Simulation summary

Crystal & Space group & Functional & Volumetric mass density [g/cc] & Mean nearest-neighbor separation [angstrom] & Unit cell dimension a [angstrom] & Unit-cell parameter c [angstrom] & Average first-shell bond length around the Na site [angstrom] \\
\hline
ordered Cs0.6Na0.4Cl0.6I0.2Br0.2 & I-4m2, #119 & HSE06 & 2.968 & 3.026 & 5.508 & 27.95 & 2.611 \\